According to SevenNet-0 (machine-learned potential), the Mn-Au-Zn compound MnAuZn$_6$ (P4/mmm) (remark: doubtful: it relaxed to a cell whose proportions differ from the given one's by over 8%) has an energy of formation of -0.09 eV per atom.
At the r2SCAN level, a neutral In vacancy (next to 2 N) in In3NSb2 (I-4m2) (30-atom cell) shows a largest shift of a host atom of 0.663 Å.
According to r2SCAN, a (001) slab of Sr$_2$VN$_3$ (strontium vanadium nitride) (C2/c) (12.2 Å slab) has an electron affinity of 2.01 eV.
At the PBEsol level, V$_{\mathrm{Se}}^{0}$ in a sheet of TaSSe (36-atom supercell, elemental reference states) (remark: doubtful) shows a defect formation energy of 1.63 eV.
According to PBEsol+DMFT, Mn$_{\mathrm{Cu}}$ in Ti-Cu compound TiCu$_2$ (Fd-3m) (1 out of 16) has a largest lasting moment of a d shell in the paramagnet of 2.116 μB and a largest instantaneous moment of a d shell of 2.855 μB.
According to PBEsol, a (11-20) film of Ga4N3P (about 8 Å thick (on the ordered crystal's own axes)) has an electron affinity of 4.42 eV.
At the HSE06 level, a (11-20) slab of La-Zn-Ga compound La$_4$Zn$_3$Ga (R-3m) (5.2 Å slab) shows a density of states within about 0.2 eV of the Fermi level of 1.053 states/eV per atom.
According to PBEsol, a (100) slab of Co-Ni compound Co$_2$Ni (I4/mmm) (3.7 Å slab) has a density of states within about 0.2 eV of the Fermi level of 1.333 states/eV per atom, a spin polarisation near the Fermi level of -76.69 % and a largest spin moment on one atom of 1.868 μB.